- the gas-phase dissociative ionization e⁻ + WF → W + F⁺ + 2 e⁻: B2GP-PLYP-D3(BJ)//ωB97X-D3(BJ) (remark: not checked against measurements; a ground state's spin is unsure) reaction threshold energy from thermochemistry at 0 K 22.84 eV